Simulation summary

- InGaO3 (No. 33): SevenNet-0 (machine-learned potential) heat of formation -1.7 eV/atom
- baddeleyite-type TiO2 (No. 14): PBE (remark: doubtful: it includes the strain energy of another functional's geometry) heat of formation -3.0 eV/atom; vs expt.: TiO2 (orthorhombic): formation enthalpy -912 kJ/mol, or -3.15 eV/atom (293 K)